When the reaction cyclo[CH(SiH3)CHCHCHCH]* → (Cp)* + SiH3* on Mo/Si-terminated tetragonal MoSi2(110) is calculated with harmonic transition-state theory on r2SCAN+rVV10//rev-vdW-DF2 (remark: the same calculation in rev-vdW-DF2 missed its lab check on barriers; the barrier may be far too high, as the path may not begin at the reactant's lowest pose), the base-10 logarithm of the forward reaction rate constant in s⁻¹ at 200 °C is 1.5, the base-10 logarithm of the forward reaction rate constant in s⁻¹ at 300 °C is 3.6, the base-10 logarithm of the forward reaction rate constant in s⁻¹ at 400 °C is 5.1, the log10 of the reverse rate coefficient in s⁻¹ per surface site at 300 °C, for unit coverages of the reacting species is 6.4 and the log10 of the reactive uptake coefficient per gas-surface collision at T = 300 °C is 0.0.

When the elementary step *HF → *F + *H on Rh(100) is calculated with harmonic transition-state theory on r2SCAN+rVV10//rev-vdW-DF2 (remark: the same calculation in rev-vdW-DF2 missed its lab check on barriers), the base-10 logarithm of the forward reaction rate constant in s⁻¹ at 200 °C is 9.7, the base-10 logarithm of the forward reaction rate constant in s⁻¹ at 300 °C is 10.0, the base-10 logarithm of the forward reaction rate constant in s⁻¹ at 400 °C is 10.2, the log10 of the reverse rate coefficient in s⁻¹ per surface site at 300 °C, for unit coverages of the reacting species is 5.3 and the log10 of the reactive uptake coefficient per gas-surface collision at T = 300 °C is -0.9.

When CH3NCCH2(ads) → CH3N(ads) + CH2C(ads) on Ni2Al3(10-11) with Al termination is calculated with harmonic transition-state theory on RPBE//rev-vdW-DF2 (remark: the barrier may be far too high, as the path may not begin at the reactant's lowest pose), the base-10 logarithm of the forward reaction rate constant in s⁻¹ at 200 °C is -4.3, the base-10 logarithm of the forward reaction rate constant in s⁻¹ at 300 °C is -1.2, the base-10 logarithm of the forward reaction rate constant in s⁻¹ at 400 °C is 0.9, the log10 of the reverse rate coefficient in s⁻¹ per surface site at 300 °C, for unit coverages of the reacting species is -5.7 and the log10 of the reactive uptake coefficient per gas-surface collision at T = 300 °C is -0.5.

We ran harmonic transition-state theory on optB88-vdW//rev-vdW-DF2 on the reaction Ti(N(CH3)2)2Cl2* → Ti(N(CH3)2)Cl2* + N(CH3)2* on Al-terminated γ-TiAl(110) precovered with 3.7 CH3CH(CH2)CH3 per nm² (1.37 nm² cell) (remark: the same calculation in rev-vdW-DF2 missed its lab check on clean surfaces' barriers; the surface itself rearranges; the layer rearranges into a higher form than its reference, and a lower one may exist; may include a further rebuilding of the surface; may be too fast, as any rise to the separated fragments isn't counted) and found that its base-10 logarithm of the forward reaction rate constant in s⁻¹ at 200 °C is -13.7, its base-10 logarithm of the forward reaction rate constant in s⁻¹ at 300 °C is -9.9, its base-10 logarithm of the forward reaction rate constant in s⁻¹ at 400 °C is -7.2 and its decadic logarithm of the reactive sticking coefficient at 300 °C in the absence of blocking by the layer is -21.3.

When the RuO4* → RuO3* + O* reaction on N(CH3)2-precovered (4.1 N(CH3)2/nm²) RuSi(110) of CsCl type with Ru/Si termination (slab cell with a surface area of 0.97 nm²) is calculated with harmonic transition-state theory on r2SCAN+rVV10//rev-vdW-DF2 (remark: the same calculation in rev-vdW-DF2 missed its lab check on clean surfaces' barriers; the surface itself rearranges; the layer rearranges into a higher form than its reference, and a lower one may exist; an adsorbed state may be short-lived; only an estimate, as no saddle converged; may be too fast, as any rise to the separated fragments isn't counted), the base-10 logarithm of the forward reaction rate constant in s⁻¹ at 200 °C is 4.0, the base-10 logarithm of the forward reaction rate constant in s⁻¹ at 300 °C is 5.7 and the base-10 logarithm of the forward reaction rate constant in s⁻¹ at 400 °C is 6.8.

When the reaction Co(iPr-amd)2* → Co(CH3CH(CH3)NC(CH3)NC(CH3)CH3)(iPr-amd)* + H* on Co/Si-terminated CoSi(100) precovered with 14.1 Si per nm² (1.56 nm² cell, iPr-amd: N,N'-diisopropylacetamidinate) is calculated with harmonic transition-state theory on rev-vdW-DF2 (remark: this method missed its lab check on clean surfaces' barriers; the surface itself rearranges; DFT didn't follow the whole path; may be too fast, as any rise to the separated fragments isn't counted), the base-10 logarithm of the forward reaction rate constant in s⁻¹ at 200 °C is -1.2, the base-10 logarithm of the forward reaction rate constant in s⁻¹ at 300 °C is 0.9, the base-10 logarithm of the forward reaction rate constant in s⁻¹ at 400 °C is 2.5 and the log10 of the reactive uptake coefficient per gas-surface collision at T = 300 °C is -0.4.

We ran harmonic transition-state theory on optB88-vdW//rev-vdW-DF2 on the elementary step CH3N(CH2)CH2CH2N* → CH2N(CH2)CH2CH2N* + H* at the Co/Si-terminated (110) surface of CoSi2 (remark: the same calculation in rev-vdW-DF2 missed its lab check on barriers) and found that its base-10 logarithm of the forward reaction rate constant in s⁻¹ at 200 °C is 2.0, its base-10 logarithm of the forward reaction rate constant in s⁻¹ at 300 °C is 3.9, its base-10 logarithm of the forward reaction rate constant in s⁻¹ at 400 °C is 5.2 and its log10 of the reverse rate coefficient in s⁻¹ per surface site at 300 °C, for unit coverages of the reacting species is 6.5.

When the WCl5* + Si* → WCl4* + SiCl* step on Si-terminated tetragonal WSi2(112) bearing a Si precoverage of 14.5 atoms per nm² (slab cell with a surface area of 1.24 nm²) is calculated with harmonic transition-state theory on optB88-vdW//rev-vdW-DF2 (remark: the same calculation in rev-vdW-DF2 missed its lab check on clean surfaces' barriers; the barrier may be too high, as the path starts above the reactants' lowest state; the surface itself rearranges; the search may have missed a lower arrangement of the layer; the path may rise further; only an estimate, as no saddle converged; further bonds break past the saddle), the log10 of the forward rate constant in s⁻¹ at 200 °C, per site at unit coverages is -4.7, the log10 of the forward rate constant in s⁻¹ at 300 °C, per site at unit coverages is -1.7 and the log10 of the forward rate constant in s⁻¹ at 400 °C, per site at unit coverages is 0.4.